r2SCAN gives Sc5Pd2Pt5 (C2/m) a mean Bader basin volume (Sc) of 10.0 Å³, a mean Bader basin volume (Pd) of 20.3 Å³ and a mean Bader basin volume (Pt) of 23.4 Å³.